Computed values

Al2GaBAs4 (Cm), uniaxial strain ε = +2.4% along [100] / GFN1-xTB (tight binding) / atomic volume 20.1 Å3/atom
Zr2BiKO6 (C2/m) / r2SCAN+D3(BJ) / hole effective mass (harmonic mean over directions) 0.726 m0